Calculated properties

Formula & Space group & System & Method & Remark & Density of states within about 0.4 eV of the Fermi level [states/eV per atom] & Spin polarisation near the Fermi level [%] & Net spin moment of the cell [μB] & Largest spin moment on one atom [μB] \\
\hline
TiFeCo$_4$ & F-43m, no. 216 & Ni incorporated on the Co sublattice, 1 in 16 & r²SCAN & doubtful & 0.975 & -56.30 & 32.89 & 3.111 \\